Calculated properties

Mg2Cd3Se2Te3 in Imm2, (100) face, 8.9 Å film
functional: LDA
remark: doubtful: the cells may differ in a second way, such as a distortion that only some of them made, so their differences needn't come from the stated change
ionization potential (IP): 5.63 eV

Ti4VCrN6 in C2/m, neutral Cr_Ti (site 2 of 2), 24-atom cell
functional: PBEsol
remark: doubtful
N(E) within ~0.4 eV of EF: 0.499 states/eV per atom
spin polarisation in the vicinity of the Fermi level: -3.73 %
net magnetic moment of the simulation cell (spin only): 3.86 μ_B
max. atomic spin moment ms: 1.823 μ_B

HfRhSi, (100) surface slab, about 13 Å thick
functional: r²SCAN
WF: 2.96 eV

YHBrI in P-3m1, sheet, 1 layer
functional: r2SCAN+D3(BJ)
cleavage energy: 0.24 J/m^2

molybdenum ditelluride, Al_Mo in a sheet, 6.25% Al
functional: r²SCAN
net magnetic moment of the simulation cell (spin only): 3 μ_B
max. atomic spin moment ms: 0.497 μ_B

Pt3Zn2, (0001) surface slab, about 11 Å thick ({111} on the underlying cubic axes)
functional: HSE06
N(E) within ~0.2 eV of EF: 0.385 states/eV per atom

full-Heusler ScPd2Sn, (110) face, 11.5 Å film
functional: HSE06
remark: doubtful: it includes the strain energy of another functional's geometry
specific surface energy: 1.23 J/m^2

BaRhSbO6 in P312
functional: HSE06
calculated max. energy gap near EF: 1.562 eV
calculated highest occupied to lowest unoccupied eigenvalue gap: 1.562 eV
max. atomic spin moment ms: 1.054 μ_B